We ran r2SCAN on PbCuOSe [P4/nmm, No. 129] and found that its reflectance difference between polarizations at 555 nm is 6 points. When SrRu₂H₆ [Pnma, No. 62] is calculated with HSE06, the formation energy per atom is -0.41 eV/atom. We ran isotropic Eliashberg theory in r²SCAN on Ca2BeSi3 [P6/mmm] (spin-orbit: if heavy) and found that its Tc (iso. Eliashberg, r2SCAN, incl. any SOC correction) is 1.3 K. We ran Ziman's formula (on r²SCAN's electron-phonon coupling, with PBEsol's spin-orbit correction) on ordered Ta₀.₇₅Nb₀.₂₅Tc [Im3̄m, No. 229] (spin-orbit: if heavy) and found that its phonon-limited TCR at 300 K (r2SCAN, including any SOC correction) is 0.380 % per K. We ran strained cells' levels (r²SCAN, without spin-orbit coupling) on BaMgCdSb₂ [Pnma, No. 62] (temperature: 600, bands: hse06, carriers: electrons, doping: 19) and found that its electron DP constant is 3.2 eV. We ran r2SCAN on SrIr₂O₄ [P2₁/m, No. 11] and found that its magnetic moment per atom is 0.00 μB per atom. When TaWAs₂ [P6̄m2, No. 187] is calculated with r²SCAN+rVV10, the average volume per atom is 16.6 Å^3/atom. When VMnCo4Ge2 [Amm2] (no spin) is calculated with r2SCAN, the formation energy per atom is 0.10 eV/atom. When Ta₂WFe [Fm3̄m, No. 225] is calculated with r2SCAN, the incompressibility is 219 GPa. When Ba₅Bi₆O₁₈ [C2/c, No. 15] is calculated with r2SCAN, the magnetic moment per atom is 0.00 μB per atom. When CaRuO₄ [Pbcn, No. 60] is calculated with Boltzmann equation in the hybrid HSE06, the wave-like tunneling fraction of κL at 300 K from the Boltzmann transport equation with HSE06 is 17.14 % and the average fractional linewidth Γ/ω at T = 300 K from the HSE06 phonon BTE is 3.59 %. We ran r2SCAN on Cu₂AuVSe₄ [P4̄2m, No. 111] (temperature: 300) and found that its c-axis lattice thermal conductivity at 300 K from the Boltzmann transport equation with r2SCAN is 2.17 W/m·K. When Li2O [Fm-3m] is calculated with r2SCAN, the density is 2.06 g/cm3, the energy above the lowest-energy combination of other phases is -734 meV per atom and the energy of cohesion is 3.97 eV/atom. Experiment gives it a density of 2013 kg/m³ (298 K) and a cohesive energy of 279 kcal/mol (298 K). We ran r2SCAN on the (12-30) surface of MoO3 [P63/m] and found that its specific surface energy is 0.28 J/m^2. When the (110) surface of ScIrTe [Pnma] is calculated with r²SCAN+rVV10, the specific surface energy is 1.02 J/m^2. When Zn₂MnO₃ [Cc, No. 9] is calculated with r²SCAN+U, an upper bound, the polar well depth is 39.5 meV per atom and the energy barrier for polarization reversal is 39.5 meV per atom. When palladium(IV) oxide (PdO₂) [Fd3̄m, No. 227] (carriers: electrons) is calculated with PBEsol, with HSE06's band energies, the mobility of electrons along the most favourable axis, calculated with full matrix elements is 65 cm2/V·s, the μ(m*_DOS/m0)^(3/2) for electrons is 420 cm2/V·s, the electron momentum scattering time is 41 fs, the magnitude of the Seebeck coefficient at an electron concentration of 10¹⁸ cm⁻³ in that model is 580 μV/K, the share of electron resistivity from LA and TA phonon scattering (nearest 5%) is 10 % and the DOS effective mass m*d of electrons with HSE06 band energies is 3.46 m0. We ran LDA on ScTiH3 [P4/nmm] and found that its formation energy per atom is -0.67 eV/atom. When Hf₇Sn₃O₂₀ [P2/c, No. 13] is calculated with HSE06, the magnetic moment per atom is 0.00 μB per atom. When TlPb₃Cu₂GaSiO₈ [P1̄, No. 2] is calculated with r²SCAN+U, the incompressibility is 19 GPa. We ran r2SCAN on a (011̄5)-oriented surface of CrB₃ [R3̄m, No. 166] (spin-paired calculation) and found that its specific surface energy is 2.72 J/m^2. When Ga3Bi [Pbcm] is calculated with r²SCAN+rVV10, the average volume per atom is 23.0 Å^3/atom. When AgCuMgGeTe₄ [I4̄, No. 82] is calculated with HSE06, the calculated VBM–CBM gap is 1.04 eV. We ran r²SCAN, harmonic on ZnHf₂Zr₃Ta₂O₁₆ [P1, No. 1] (element: Zn) and found that its softest optical mode frequency at the Γ point (r2SCAN, negative for an unstable mode) is 80 cm-1, its highest optical phonon frequency at the Gamma point calculated with r2SCAN without LO/TO splitting is 814 cm-1, its ω_min at cell-doubling q-points (r2SCAN, negative if imaginary) is 47 cm-1, its r2SCAN most negative phonon frequency (0 if no imaginary modes) is 0 cm-1, its maximum phonon energy ħω_max (r²SCAN) is 825 cm-1 and its mean phonon wavenumber at the r²SCAN level is 371 cm-1. We ran r²SCAN+U on Pb₂FeNbO₆ [R3, No. 146] and found that its largest local moment is 3.95 μ_B, its saturation magnetisation μ_0M_s is 0.00 T and its energetic preference for ferromagnetism over the lowest-lying alternative ordering is -19 meV per magnetic atom. In the lab, PbFe0.5Nb0.5O3 (alloy, rhombohedral perovskite, R3) shows an ordered moment of 2.55 μB (polycrystal, for Fe, 4.2 K, neutron diffraction). We ran r²SCAN, with independent particles on TiTa₂W₃Ru₃Sn [P4/nmm, No. 129] and found that its thin-film extinction coefficient (k) at λ = 248 nm is 2.95 and its optical constant n of the film at a wavelength of 248 nm is 2.54. When Li2TiS3 [P-1] is calculated with r²SCAN, of the electrons alone, at long wavelengths, the n_max − n_min is 0.674 and the refractive index n is 2.990. When cobalt digermanide (CoGe₂) [Fm3̄m, No. 225] is calculated with r2SCAN, the formation energy per atom is -0.01 eV/atom. We ran r²SCAN, harmonic on TiNi8Ga3 [P2/m] and found that its softest optical mode frequency at the Γ point (r2SCAN, negative for an unstable mode) is 90 cm-1, its highest optical phonon frequency at the Gamma point calculated with r2SCAN without LO/TO splitting is 291 cm-1, its ω_min at cell-doubling q-points (r2SCAN, negative if imaginary) is 49 cm-1, its r2SCAN most negative phonon frequency (0 if no imaginary modes) is 0 cm-1, its maximum phonon energy ħω_max (r²SCAN) is 297 cm-1 and its mean phonon wavenumber at the r²SCAN level is 195 cm-1. We ran r2SCAN on orthorhombic CaVO₃ [Pnma, No. 62] and found that its average volume per atom is 10.7 Å^3/atom. We ran r²SCAN+rVV10 on a (111)-oriented surface of vanadium dioxide fluoride (VO₂F) [Pmmn, No. 59] and found that its specific surface energy is 0.11 J/m^2. We ran LDA on a (107)-oriented surface of Sc₆Mg₂Zn [I4/mmm, No. 139] and found that its specific surface energy is 1.32 J/m^2.